Computed values

- Ag2CdSnSe4 [#121], CB electrons: HSE06+SOC 600 K Seebeck coefficient when doped to 1e+18 carriers per cubic centimeter -290 μV K⁻¹, 600 K Seebeck coefficient when doped to 1e+19 carriers per cubic centimeter -126 μV K⁻¹, 600 K Seebeck coefficient when doped to 1e+20 carriers per cubic centimeter -43 μV K⁻¹
- YF3 (yttrium fluoride) [#63], holes: HSE06+SOC 600 K Seebeck coefficient when doped to 1e+18 carriers per cubic centimeter 860 μV K⁻¹, 600 K Seebeck coefficient when doped to 1e+19 carriers per cubic centimeter 662 μV K⁻¹, 600 K Seebeck coefficient when doped to 1e+20 carriers per cubic centimeter 464 μV K⁻¹, 600 K Seebeck coefficient when doped to 1e+21 carriers per cubic centimeter 272 μV K⁻¹
- AgCuAl2S4 [I-42m], electrons: HSE06+SOC 600 K Seebeck coefficient when doped to 1e+18 carriers per cubic centimeter -408 μV K⁻¹, 600 K Seebeck coefficient when doped to 1e+19 carriers per cubic centimeter -218 μV K⁻¹, 600 K Seebeck coefficient when doped to 1e+20 carriers per cubic centimeter -73 μV K⁻¹
- ZrCuSiAs-type LaZnAsO, CB electrons: HSE06+SOC 600 K Seebeck coefficient when doped to 1e+18 carriers per cubic centimeter -438 μV K⁻¹, 600 K Seebeck coefficient when doped to 1e+19 carriers per cubic centimeter -246 μV K⁻¹, 600 K Seebeck coefficient when doped to 1e+20 carriers per cubic centimeter -97 μV K⁻¹
- MgS [F-43m], holes: HSE06+SOC 600 K Seebeck coefficient when doped to 1e+18 carriers per cubic centimeter 792 μV K⁻¹, 600 K Seebeck coefficient when doped to 1e+19 carriers per cubic centimeter 594 μV K⁻¹, 600 K Seebeck coefficient when doped to 1e+20 carriers per cubic centimeter 397 μV K⁻¹, 600 K Seebeck coefficient when doped to 1e+21 carriers per cubic centimeter 210 μV K⁻¹
- RbLiMoO4 (rubidium lithium molybdate) [#9], CB electrons: HSE06+SOC (remark: The electrons are so heavy that they may hop rather than move in bands, which the calculation assumes) 600 K Seebeck coefficient when doped to 1e+18 carriers per cubic centimeter -802 μV K⁻¹, 600 K Seebeck coefficient when doped to 1e+19 carriers per cubic centimeter -603 μV K⁻¹, 600 K Seebeck coefficient when doped to 1e+20 carriers per cubic centimeter -405 μV K⁻¹, 600 K Seebeck coefficient when doped to 1e+21 carriers per cubic centimeter -204 μV K⁻¹
- Ba2GaSnAs [#11], holes: HSE06+SOC 600 K Seebeck coefficient when doped to 1e+18 carriers per cubic centimeter 91 μV K⁻¹, 600 K Seebeck coefficient when doped to 1e+19 carriers per cubic centimeter 186 μV K⁻¹, 600 K Seebeck coefficient when doped to 1e+20 carriers per cubic centimeter 110 μV K⁻¹, 600 K Seebeck coefficient when doped to 1e+21 carriers per cubic centimeter 26 μV K⁻¹
- Sc2WO6 [#136], holes: HSE06+SOC 600 K Seebeck coefficient when doped to 1e+18 carriers per cubic centimeter 673 μV K⁻¹, 600 K Seebeck coefficient when doped to 1e+19 carriers per cubic centimeter 475 μV K⁻¹, 600 K Seebeck coefficient when doped to 1e+20 carriers per cubic centimeter 279 μV K⁻¹, 600 K Seebeck coefficient when doped to 1e+21 carriers per cubic centimeter 107 μV K⁻¹
- Aurivillius-phase La2Bi2Ti3O12, holes: HSE06+SOC 600 K Seebeck coefficient when doped to 1e+18 carriers per cubic centimeter 776 μV K⁻¹, 600 K Seebeck coefficient when doped to 1e+19 carriers per cubic centimeter 578 μV K⁻¹, 600 K Seebeck coefficient when doped to 1e+20 carriers per cubic centimeter 382 μV K⁻¹, 600 K Seebeck coefficient when doped to 1e+21 carriers per cubic centimeter 201 μV K⁻¹
- HgCd2Te2Se [#36], CB electrons: HSE06+SOC 600 K Seebeck coefficient when doped to 1e+18 carriers per cubic centimeter -258 μV K⁻¹, 600 K Seebeck coefficient when doped to 1e+19 carriers per cubic centimeter -103 μV K⁻¹
- ordered In1.75Ga0.25O3 [#15], CB electrons: HSE06+SOC 600 K Seebeck coefficient when doped to 1e+18 carriers per cubic centimeter -392 μV K⁻¹, 600 K Seebeck coefficient when doped to 1e+19 carriers per cubic centimeter -203 μV K⁻¹, 600 K Seebeck coefficient when doped to 1e+20 carriers per cubic centimeter -65 μV K⁻¹
- Ba4Zn3F14 [#189], holes: r²SCAN+SOC (remark: The holes are so heavy that they may hop rather than move in bands, which the calculation assumes) 600 K Seebeck coefficient when doped to 1e+18 carriers per cubic centimeter 919 μV K⁻¹, 600 K Seebeck coefficient when doped to 1e+19 carriers per cubic centimeter 720 μV K⁻¹, 600 K Seebeck coefficient when doped to 1e+20 carriers per cubic centimeter 522 μV K⁻¹, 600 K Seebeck coefficient when doped to 1e+21 carriers per cubic centimeter 319 μV K⁻¹